Al2Si2SbP (Pm), 1/1 superlattice by DFT (PBEsol) → CBM effective mass 0.28 m_e
InS (Pnnm) by HSE06 hybrid DFT → CBM effective mass 0.36 m_e [measured: electron mass = 0.4 m_e (orthorhombic)]
RbKNb2O6 (Amm2), 2 + 2 superlattice by r2SCAN meta-GGA → CBM effective mass 0.58 m_e
sphalerite ZnSe by DFT (PBEsol) → CBM effective mass 0.09 m_e [measured: electron mass = 0.14 m_e (zincblende, 300 K)]
KNaIn2As2 (Cm), 1 + 1 superlattice by r2SCAN meta-GGA → CBM effective mass 0.16 m_e
3C-SiC by DFT (PBEsol) → CBM effective mass 0.29 m_e [measured: electron mass = 0.31 m_e (zincblende)]
K2InGaS4 (P1), 2/2 superlattice by r2SCAN meta-GGA (remark: doubtful: the cells may differ in a second way, such as a distortion that only some of them made, so their differences needn't come from the stated change) → CBM effective mass 0.41 m_e
chalcopyrite AgInS2 (I-42d) by HLE17 → CBM effective mass 0.22 m_e
Cs2MnCdBr6 (P-3m1), 1/1 superlattice by DFT (PBEsol) (remark: doubtful) → CBM effective mass 2.36 m_e
In2AlGaSe6 (R3m), 1 + 1 superlattice by rev-vdW-DF2 → CBM effective mass 0.10 m_e
TiGeO4 (P21), 2/2 superlattice by HSE06 hybrid DFT (remark: doubtful) → CBM effective mass 1.93 m_e
Zn4S2TeSe (P2221), 2/2 superlattice by r2SCAN meta-GGA → CBM effective mass 0.16 m_e
MgSiAsP (I212121), 1/1 superlattice by HSE06 hybrid DFT → CBM effective mass 0.33 m_e
zircon GdVO4 by PBEsol+U → CBM effective mass 1.09 m_e
Li3AgH4Se2S2 (P1), 1 + 1 superlattice by DFT (PBEsol) → CBM effective mass 0.39 m_e
Zn2SiGeP2Sb2 (P1), 1 + 1 superlattice by DFT (PBEsol) (remark: doubtful) → CBM effective mass 0.32 m_e
MgGeSbAs (I212121), 1/1 superlattice by HSE06 hybrid DFT → CBM effective mass 0.09 m_e
Cu2AlGaO4 (P2/c), 2/2 superlattice by HSE06 hybrid DFT → CBM effective mass 0.55 m_e
Li2MnBr2Cl2 (Cmmm), 1 + 1 superlattice by WC (remark: doubtful) → CBM effective mass 2.00 m_e
LaYAu2O4 (P-6m2), 2 + 2 superlattice by mBJ → CBM effective mass 0.69 m_e
wurtzite-derived Zn2SbN3 by DFT (PBEsol) (remark: doubtful: the gap is so narrow that the bands may be inverted) → CBM effective mass 0.04 m_e
RbLaS2 (R-3m) by DFT (PBEsol) → CBM effective mass 0.64 m_e
Y2H2ClI3 (P3m1) by r2SCAN+rVV10 → CBM effective mass 0.96 m_e
K2AlRhSeS3 (Cm), 1/1 superlattice by r2SCAN meta-GGA → CBM effective mass 0.55 m_e
beta-cristobalite SiO2 (I-42d) by DFT (PBEsol) → CBM effective mass 0.55 m_e [measured: SiO2 (amorphous): electron mass = 0.5 m_e (film, tunnelling effective mass, thermally grown thin oxide, Fowler-Nordheim tunnelling)]
Cd3Zn3SeSTe4 (Pm), 1 + 1 superlattice by r2SCAN meta-GGA → CBM effective mass 0.12 m_e
LaGaSe2 (Pmn21) by LDA+SOC (remark: doubtful) → CBM effective mass 0.59 m_e
RbBrF (I4/mmm) by DFT (PBEsol) → CBM effective mass 1.03 m_e
GeZrO3 (R3m) by r2SCAN meta-GGA (remark: doubtful) → CBM effective mass 1.12 m_e
SbTeSe (C2/m) by MVS → CBM effective mass 0.25 m_e
NaLiCa2Cl6 (R3), 2/2 superlattice by HSE06 hybrid DFT → CBM effective mass 0.42 m_e
CsRbC2N2 (Pc), 2 + 2 superlattice by DFT (PBEsol) → CBM effective mass 0.79 m_e